{"compound": "Li4HfS4", "space_group": "I-42m", "method": "HSE12s", "CBM effective mass [m_e]": 0.67}